First-principles data

compound, symmetry, case, theory, remark, result
HfN, Fm-3m, "Be migration by the vacancy mechanism, on Hf's site, paired with a vacancy of Hf, rich limits set by the pure elements or spontaneous vacancies, ignoring other compounds", PBEsol on r²SCAN geometries, the same calculation in r2SCAN missed its lab check; diffusion in real samples may be far faster, "Ea for diffusion, equilibrium cv, Hf-rich 5.16 eV; Ea for diffusion, equilibrium cv, N-rich 3.26 eV"
"indium gallium oxide (amorphous, 1 In per 5 Ga)", -, "O atom (bonded to 1 In and 2 Ga; 3.83 Å from the defect) at interstitial H (charge -1; as a hydroxyl; nearest metals Ga at 2.2 Å, Ga at 2.3 Å, Ga at 2.3 Å, Ga at 2.6 Å and Ga at 2.7 Å)", DFT-r2SCAN, "not checked against measurements; a learned potential made the glass; metals trap two of the electrons, and in HSE06 such forms are almost never as stable as charge +1; includes a lasting rearrangement of the glass; without the cell's charged background, about 0.2 eV higher per unit of positive charge; with the core hole its sign may differ", initial-state contribution to the O 1s binding energy shift from the average over O atoms in the defect-free film -0.14 eV; initial-state O 1s core-level binding energy shift relative to the same atom in the defect-free structure -0.04 eV
Al(N(CH3)2)2(dmap) adsorbed on Al/Cu-terminated η2-CuAl(001) (axes b < c < a), -, dmap: 1-dimethylamino-2-propoxide, optB88-vdW//rev-vdW-DF2, the same calculation in rev-vdW-DF2 missed its lab check on binding energies, "ΔG of adsorption at 200 °C and a pressure of 10 Pa, harmonic adsorbate model -1.62 eV; ΔG of adsorption at 300 °C and a pressure of 10 Pa, harmonic adsorbate model -1.26 eV; ΔG of adsorption at 400 °C and a pressure of 10 Pa, harmonic adsorbate model -0.90 eV"
amorphous In-Zn oxide (In:Zn = 1:5), -, "Zn atom (bonded to 4 O; 3.99 Å from the defect) at interstitial H (charge -1; as a hydroxyl; nearest metals Zn at 2.4 Å, Zn at 2.5 Å, Zn at 2.7 Å, Zn at 2.8 Å and In at 2.8 Å)", HSE06 on r²SCAN geometries, "such values missed their lab check; a learned potential made the glass; it may ionize in a larger cell; metals trap two of the electrons, and in HSE06 such forms are almost never as stable as charge +1; includes a lasting rearrangement of the glass", ⁶⁷Zn quadrupolar coupling constant C_Q 25.1 MHz